Computed values

Crystal; Space group; Case; Theory; Remark; Result
Mg3S2Te; P-3m1; -3% uniaxial strain along [11-20], other dimensions held; r²SCAN; -; "strain energy per atom 8.100 meV per atom; axial stress under uniaxial loading (tensile positive) -4.358 GPa"
tantalum diarsenide (TaAs2); C2/m, monoclinic; +3% strain along [010], no Poisson relaxation; GGA-PBEsol; -; "strain energy per atom 11.06 meV per atom; axial stress under uniaxial loading (tensile positive) 6.493 GPa"
CsRb4CuSb2; R-3m, rhombohedral; shear strain of +2.25% between the [0001] and [1-100] directions; PET-OMat-S+D3(BJ) (machine-learned potential); -; "strain energy per atom 0.171 meV per atom; shearing stress (τ) 0.063 GPa"
Cr3FeCo4; I4/mmm, tetragonal; biaxially strained by +3% in the (001) plane, cell otherwise fixed; PET-OMat-S (machine-learned potential); -; "strain energy per atom 22.37 meV per atom; mean biaxial stress (tension positive) 10.53 GPa"
Ni5AgIn9; P31m, trigonal; biaxially strained by +2% in the (0001) plane, cell otherwise fixed; HSE; doubtful; strain energy per atom 10.11 meV per atom
Co3Pd5; P4/mmm, tetragonal; (001) plane strained biaxially by +1.5%; MEAM (force field); -; "strain energy per atom 6.264 meV per atom; mean biaxial stress (tension positive) 4.817 GPa"
Fe2Co3Pt; P-3m1, trigonal; +2.4% strain along [0001], no Poisson relaxation; EAM (force field); -; "strain energy per atom 7.349 meV per atom; axial stress under uniaxial loading (tensile positive) 8.208 GPa"
Cu2GaAlO4; P-3m1; -0.8% biaxial strain in the (0001) plane; LDA; -; "strain energy per atom 1.376 meV per atom; mean biaxial stress (tension positive) -2.750 GPa"